Calculated properties

## free-standing (010) slab of polar orthorhombic (Pca21) ZrO₂ with 6 cation layers, polar axis c, 2×1 cell, bare, doped with 2 N for O and 1 O vacancy per 54 Å² cell, dopants in the second cation layer
r2SCAN on r2SCAN+rVV10 geometries results
remark: not checked against measurements; the doped film is only metastable
nitrogen doping energy ΔE for film + NH₃ → doped film + H₂O: 2.559 eV per N
vacuum-level offset of the doped film minus that of the undoped film (dopant-side face relative to the opposite face): -0.27 eV

## free-standing (010) slab of polar orthorhombic (Pca21) HfO₂ with 6 cation layers, polar axis c, 2×1 cell, bare, doped with 2 N for O and 1 O vacancy per 53 Å² cell, dopants in the middle layers
one-shot HSE06 on r2SCAN+rVV10 orbitals and geometries results
remark: not checked against measurements; the doped film is only metastable; includes a rearrangement of a face
nitrogen doping energy ΔE for film + NH₃ → doped film + H₂O: 2.568 eV per N